DFT results

A15 iron [Pm-3n], (001) face, 11.6-Å-thick slab by DFT-r2SCAN => calculated electronic band gap 0.00 eV; vs experiment: bulk Fe (phase not stated): band gap = 0 eV (a metal, no gap)
V-Al compound V<sub>4</sub>Al<sub>3</sub> [I4/mmm] by r2SCAN+rVV10 => calculated electronic band gap 0.00 eV
Al2O3 [P21/c], (001) surface, 10.1 Å film by HSE12s => calculated electronic band gap 4.56 eV; vs experiment: bulk Al2O3 (α, R-3c): band gap = 8.8 eV (direct)
Sc<sub>5</sub>SeS<sub>5</sub> [C2/m], (100) face, 5.5-Å-thick slab by DFT-HSE06 => calculated electronic band gap 0.00 eV
La-Pd-Ni-Cu compound La<sub>2</sub>PdNiCu [P2<sub>1</sub>/m], (010) face, 4.1-Å-thick slab by DFT-PBEsol => calculated electronic band gap 0.00 eV
MnCo2Al3 [P4/mmm], (110) surface, 6.0 Å film by DFT-PBEsol => calculated electronic band gap 0.00 eV
Rh3Sn [P63/mmc], (10-10) surface, 14.5 Å film by DFT-PBEsol => calculated electronic band gap 0.00 eV
HgRbF<sub>2</sub>Br [P2<sub>1</sub>/m], (010) face, 4.8-Å-thick slab by HSE12s => calculated electronic band gap 4.38 eV